Computed values

Hf2NiBe3 (space group R-3m, no. 166)
functional: r²SCAN
magnetic moment: 0.11 μB/atom

spinel MgV2O4 (space group Fd-3m)
functional: r2SCAN+rVV10
magnetic moment: 0.00 μB/atom

Y2Fe3Co (space group R-3m, no. 166)
functional: r²SCAN
magnetic moment: 1.14 μB/atom

La2MoO6 (space group Ccce, no. 68)
functional: GGA-PBE
magnetic moment: 0.00 μB/atom

LiAgH2 (space group P4_2/mcm, no. 132)
functional: r2SCAN+rVV10
magnetic moment: 0.00 μB/atom

Ba3Co3O8 (space group Amm2, no. 38)
functional: r2SCAN+U
magnetic moment: 0.00 μB/atom

YSeF (space group P4_2/mmc, no. 131)
functional: r²SCAN
magnetic moment: 0.00 μB/atom

InSbTe2 (space group R-3m, no. 166)
functional: r2SCAN+rVV10
magnetic moment: 0.00 μB/atom

SrTcSbF (space group P4/nmm)
functional: r²SCAN
remark: the magnetic order is undecided
magnetic moment: 0.26 μB/atom

KLiNi2O4 (space group Cmcm, no. 63)
functional: r2SCAN+U
magnetic moment: 0.00 μB/atom

FeOCl·2H2O (space group Pmmn, no. 59)
functional: r2SCAN+U+rVV10
magnetic moment: 0.00 μB/atom

KCuZnTe2 (space group I-4m2, no. 119)
functional: r²SCAN
magnetic moment: 0.00 μB/atom

Cs2FeCl5 (space group P4/mmm)
functional: r2SCAN+rVV10
magnetic moment: 0.00 μB/atom

Zr3W2Ir3 (space group P63/mcm)
functional: GGA-PBE
magnetic moment: 0.00 μB/atom

IBrCl2 (space group P-1, no. 2)
functional: r2SCAN+D4
magnetic moment: 0.00 μB/atom

PbSiN2 (space group I-42d, no. 122)
functional: r²SCAN
magnetic moment: 0.00 μB/atom

NaMn2HO2 (space group Imm2)
functional: r²SCAN
magnetic moment: 0.00 μB/atom

RbLiMg2F6 (space group P-31m, no. 162)
functional: r²SCAN
magnetic moment: 0.00 μB/atom

Cu4Rh5O10 (space group C2/m)
functional: r²SCAN
magnetic moment: 0.05 μB/atom

CsCuNpTe3 (space group Cmcm)
functional: r2SCAN+rVV10
magnetic moment: 0.00 μB/atom

ZrSnB2 (space group P3m1)
functional: r²SCAN
magnetic moment: 0.00 μB/atom

Cu2O3 (space group P2_1/m, no. 11)
functional: r2SCAN+rVV10
magnetic moment: 0.00 μB/atom

beta-quartz-type FePO4
functional: r²SCAN
magnetic moment: 0.00 μB/atom

Al(OH)2F (space group P21/c)
functional: r2SCAN+rVV10
magnetic moment: 0.00 μB/atom

NaPdO2 (space group C2/m, no. 12)
functional: r²SCAN
magnetic moment: 0.00 μB/atom

BaYCuSe3 (space group Cmcm)
functional: GGA-PBE
magnetic moment: 0.00 μB/atom

NaCo2O4 (space group P2_1/m, no. 11)
functional: r2SCAN+U
magnetic moment: 0.00 μB/atom

BeGeF4 (space group R3)
functional: HSE06+D3
magnetic moment: 0.00 μB/atom

BaAg2C3S2 (space group P-3m1, no. 164)
functional: r2SCAN+rVV10
magnetic moment: 0.00 μB/atom

TaW2ReB4 (space group Pmm2, no. 25)
functional: r²SCAN
magnetic moment: 0.00 μB/atom

PbMn19O20 (space group I-4, no. 82)
functional: r2SCAN+U
magnetic moment: 0.12 μB/atom

CoPd3 (space group P6_3/mmc, no. 194)
functional: r²SCAN
magnetic moment: 0.81 μB/atom
experiment: CoPd3 (phase not stated): saturation moment per atom 0.84 μB